Calculated properties

Task: estimate the LAK on r²SCAN geometries result for an O atom (neighbours Ga at 1.87 Å (which has 4 O), Zn at 2.00 Å (2 O), Zn at 2.09 Å (4 O), In at 2.23 Å (6 O); 2.92 Å from the defect) at an O vacancy (charge +1; the missing O was bonded to 1 Ga and 2 Zn; nearest metals Zn at 1.8 Å, Zn at 2.6 Å, Ga at 3.5 Å, Zn at 3.6 Å and Zn at 3.6 Å) in amorphous InGaZnO4 (remark: a learned potential made the glass; it may ionize in a larger cell; this form is never the stable one in HSE06).
Answer: s-channel spin population in the atom's projector augmented-wave sphere 0.008 electrons and l = 1 projected spin population in the atom's PAW augmentation sphere 0.047 electrons

Q: What does r2SCAN give for an In atom (neighbours O at 2.08, 2.08, 2.09, 2.20 and 2.21 Å; nearest metal Zn at 3.02 Å; 4.16 Å from the defect) at an O vacancy (charge +1; the missing O was bonded to 2 Ga and 1 Zn; nearest metals Ga at 1.8 Å, Ga at 1.9 Å, Zn at 2.1 Å, Ga at 3.2 Å and In at 3.5 Å) in amorphous oxide with a metal composition of In:Ga:Zn = 10:1:1 (remark: a learned potential made the glass; it may ionize in a larger cell; this form is never the stable one in HSE06)?
A: The s-channel spin population in the atom's projector augmented-wave sphere is 0.005 electrons, the l = 1 projected spin population in the atom's PAW augmentation sphere is 0.003 electrons and the local d spin magnetization in the PAW sphere is 0.001 electrons.

Task: estimate the LAK on r²SCAN geometries result for an O atom (neighbours Ga at 1.87 Å (which has 3 O), Zn at 2.04 Å (4 O), Zn at 2.04 Å (4 O), Zn at 2.14 Å (4 O); 3.43 Å from the defect) at an O vacancy (charge +1; the missing O was bonded to 1 Ga and 3 Zn; nearest metals Ga at 1.7 Å, Zn at 1.8 Å, Zn at 2.8 Å, Zn at 2.8 Å and Zn at 3.1 Å) in a-GaZnO (Ga:Zn = 1:5) (remark: a learned potential made the glass; this form is never the stable one in HSE06).
Answer: s-channel spin population in the atom's projector augmented-wave sphere 0.004 electrons and l = 1 projected spin population in the atom's PAW augmentation sphere 0.053 electrons

Task: estimate the HSE06 on r²SCAN geometries result for an O atom (neighbours Zn at 1.93 Å (which has 4 O), Zn at 1.97 Å (4 O), Ga at 1.99 Å (3 O), Zn at 2.28 Å (5 O); 2.59 Å from the defect) at an O vacancy (charge +1; the missing O was bonded to 1 Ga and 2 Zn; nearest metals Ga at 1.7 Å, Zn at 2.0 Å, Zn at 2.3 Å, Ga at 3.2 Å and Ga at 3.5 Å) in amorphous Ga-Zn oxide (Ga:Zn = 1:2) (remark: a learned potential made the glass; this form is never the stable one in HSE06).
Answer: s-channel spin population in the atom's projector augmented-wave sphere 0.007 electrons and l = 1 projected spin population in the atom's PAW augmentation sphere 0.060 electrons

Q: What does LAK on r²SCAN geometries give for an In atom (neighbours O at 2.06, 2.10, 2.12, 2.16, 2.40 and 2.64 Å; nearest metal Ga at 3.18 Å; 4.85 Å from the defect) at an O vacancy (charge +1; the missing O was bonded to 1 In, 1 Ga and 1 Zn; nearest metals Ga at 1.9 Å, Zn at 2.0 Å, In at 2.9 Å, Ga at 3.1 Å and Ga at 3.2 Å) in amorphous oxide with a metal composition of In:Ga:Zn = 1:2:1 (remark: a learned potential made the glass; this form is never the stable one in HSE06)?
A: The s-channel spin population in the atom's projector augmented-wave sphere is 0.002 electrons, the l = 1 projected spin population in the atom's PAW augmentation sphere is 0.001 electrons and the local d spin magnetization in the PAW sphere is 0.001 electrons.

Task: estimate the r2SCAN result for an In atom (neighbours O at 2.08, 2.11, 2.12, 2.22 and 2.24 Å; nearest metal In at 3.27 Å; 4.89 Å from the defect) at an O vacancy (charge +1; the missing O was bonded to 3 In and 1 Zn; nearest metals In at 1.7 Å, Zn at 2.4 Å, In at 2.7 Å, In at 2.9 Å and In at 2.9 Å) in a-InZnO (In:Zn = 5:1) (remark: a learned potential made the glass; it may ionize in a larger cell; this form is never the stable one in HSE06).
Answer: s-channel spin population in the atom's projector augmented-wave sphere 0.007 electrons, l = 1 projected spin population in the atom's PAW augmentation sphere 0.003 electrons and local d spin magnetization in the PAW sphere 0.000 electrons

Task: estimate the HSE06 on r²SCAN geometries result for a Ga atom (neighbours O at 1.83, 1.90 and 1.90 Å; nearest metal Ga at 2.99 Å; 1.69 Å from the defect) with the most spin in its sphere at an O vacancy (charge +1; the missing O was bonded to 3 Ga; nearest metals Ga at 1.7 Å, Ga at 1.7 Å, Zn at 3.1 Å, Ga at 3.3 Å and Zn at 3.3 Å) in amorphous In-Ga-Zn oxide (In:Ga:Zn = 1:3:2) (remark: a learned potential made the glass; this form is never the stable one in HSE06).
Answer: s-channel spin population in the atom's projector augmented-wave sphere 0.104 electrons, l = 1 projected spin population in the atom's PAW augmentation sphere 0.107 electrons and local d spin magnetization in the PAW sphere 0.010 electrons

Task: estimate the HSE06 on r²SCAN geometries result for an In atom (neighbours O at 2.07, 2.12, 2.13, 2.15 and 2.21 Å; nearest metal Ga at 3.16 Å; 6.45 Å from the defect) at an O vacancy holding one H (charge 0; as H on metal; the missing O was bonded to 1 In, 1 Ga and 1 Zn; nearest metals Ga at 1.8 Å, Zn at 1.9 Å, In at 2.7 Å, Zn at 3.0 Å and Zn at 3.3 Å) in amorphous oxide with a metal composition of In:Ga:Zn = 2:1:2 (remark: a learned potential made the glass; it may ionize in a larger cell; this form is never the stable one in HSE06).
Answer: s-channel spin population in the atom's projector augmented-wave sphere 0.005 electrons, l = 1 projected spin population in the atom's PAW augmentation sphere 0.004 electrons and local d spin magnetization in the PAW sphere 0.001 electrons